GaAs (F-43m) with S on 1.56% of the As sites (3.4×10²⁰ cm⁻³), periodic array of neutral dopants, at the undoped r2SCAN lattice, no spin-orbit coupling | TASK on r²SCAN geometries (remark: the same calculation in HSE06 missed its lab check; the sampled k-points may miss some valleys) | electron optical effective mass: 0.190 m₀ | bare plasma energy: 1.58 eV
NiSi2, open ledge with line direction [11-2] on the (111)-oriented surface, fluorite structure, unreconstructed, terrace ending in a whole Si-Ni-Si layer, one layer high, from the vicinal (021) surface with terraces 3.8 Å wide, third lowest-energy edge termination in PBEsol at midway chemical potentials, whose least coordinated atom is Si with 4 neighbours, stoichiometric | RPBE on rescaled PBEsol geometries (remark: the same calculation in r2SCAN+rVV10 missed its lab check) | energy to form one repeat length of step edge: 1220 meV | E_step per unit length: 181.9 meV/Å
Nb at the Mo(110)/TiN(001) coincidence interface, 1 solute per 0.84 nm², 12:10 surface unit cell match, twist angle 26.2°, TiN strain -1.9% and -4.1% | r2SCAN (remark: not checked against measurements; an idealized interface, with no sites tried inside the TiN; may not be fully relaxed; the fracture surfaces are metastable) | ΔE_seg^s, bulk Mo substitutional site → Mo fracture surface (negative if segregation is favored): -0.24 eV
an extra Ba atom in fluorosilicate glass (SiOF) with 7% F, charge +1, Fermi level at mid-gap, mean over cells' lowest sites | r²SCAN+rVV10 on r²SCAN geometries (remark: not checked against measurements; the glass is a bond-switching model) | formation energy with μ_Ba = E(bulk Ba): -1.72 eV | E_sol (ref. free Ba atom): -3.92 eV
O-site F in amorphous In-Ga mixed oxide ([In]:[Ga] = 1:1) | HISS (remark: a learned potential made the glass; not checked against measurements; the sites that gave a value needn't be typical) | site-to-site spread (1σ) in the reaction energy of filling V_O from ½F2 (empty q = 0, filled q = +1, E_F at the CBM): 0.52 eV | site-to-site spread (1σ) in the reaction energy of filling V_O from ½F2 (empty q = +2, filled q = +1, E_F at the CBM): 0.69 eV
bare Ru(0001) slab, (cyclopentadienyl)tris(dimethylamido)hafnium adsorbed on a full inhibitor layer of iodoethane (bound by EtI → C2H4* + I* + ½ H2; 2.5 per nm²), less one molecule per cell,, supercell area of 1.57 nm² | rev-vdW-DF2//r²SCAN+rVV10 (remark: not checked against measurements) | E_ads of the molecule (negative = bound): -1.77 eV
amorphous In-Ga-Zn-O (In:Ga:Zn = 1:1:2), 36 Zn atoms, defect-free quenched configuration #1 | r2SCAN (remark: not checked against measurements; a learned potential made the glass) | site-to-site standard deviation of the initial-state zinc 1s core-level shift: 0.25 eV | minimum initial-state Zn 1s binding energy shift relative to the mean: -0.45 eV | highest initial-state Zn 1s core-level shift (CLS) with respect to the atoms' mean binding energy: 0.80 eV
4H-SiC (P63mc, hexagonal), substitutional Sr on the C site, substitutional site 2a, coordination number 4 with Si ligands, mean bond length at the site 1.89 Å | r²SCAN with HSE06 band edges (remark: a lower state may be missing; an unsure finite-size correction; such peaks were too low in GaN) | peak emission energy E_em for hole capture at charge +2 (if radiative): 1.34 eV